When tetragonal TaNaLi2S4 (P-42m) (+4.5% (001) biaxial strain) is calculated with r2SCAN, the lowest optical phonon at the zone centre (negative if imaginary) is 66.07 cm⁻¹, the mean electronic relative permittivity is 2.495, the long-wavelength refractive index (mean over directions) is 1.579 and the birefringence (extraordinary less ordinary index) is -0.070.
We ran PBEsol on Ti3WN2 (Imm2) and found that its lowest optical phonon at the zone centre (negative if imaginary) is 153.7 cm⁻¹, its electron-phonon coupling constant λ is 0.556 and its electrons' mean free path at 300 K is 2.601 nm.
We ran PBEsol on CuSn4 (Ccce) (-2% uniaxial strain along [010]) and found that its lowest optical phonon at the zone centre (negative if imaginary) is 33.52 cm⁻¹.
When Mg5HgO6 (C2/m) is calculated with SevenNet-l3i5 (machine-learned potential), the lowest optical phonon at the zone centre (negative if imaginary) is 113.2 cm⁻¹.